According to DFT (r2SCAN), Lu₃CuO₆ in P1̄ (at 600 K) has a frequency below which heat is carried (50%) of 45 cm-1 and a frequency below which heat is carried (90%) of 177 cm-1.
According to DFT (r2SCAN), CuFeCr₄S₈ in F4̄3m (at 300 K) has a frequency below which heat is carried (50%) of 56 cm-1 and a frequency below which heat is carried (90%) of 145 cm-1.
According to DFT (r2SCAN), TiP₂S₆ in Fdd2 (at 600 K) has a frequency below which heat is carried (50%) of 34 cm-1 and a frequency below which heat is carried (90%) of 108 cm-1.
At the r2SCAN+rVV10 level, CrGeSe₃ in R3̄ (at 600 K) shows a frequency below which heat is carried (50%) of 47 cm-1 and a frequency below which heat is carried (90%) of 80 cm-1.